DFT results

When K_i in α-quartz SiO2 [#154] (charge +1, atom: O with 2 Si at 1.64 Å and 1 K at 2.58 Å, 2.6 Å from the defect) is calculated with r2SCAN, the O Bader charge q (ground state) is -1.62 e and the Bader charge difference Δq of O (defective minus pristine crystal) is 0.00 e. When an O atom (bonded to C and Si, and to Al of the surface) of intact adsorbed SiMe3(OMe) on a-Al2O3 (7.2 OH/nm²) (surface concentration Γ = 0.90 nm⁻²) is calculated with r2SCAN on r2SCAN+rVV10 geometries (remark: one small patch, and a learned potential made the glass; the surface is metastable, as it has a lower form), the ground-state q_Bader(O) is -1.42 e, the Bader atomic charge q(O) in the core-hole final state, hole charge counted is -0.82 e and the adsorbate Bader electron gain in the core-hole state (overstates charge transfer) is 0.10.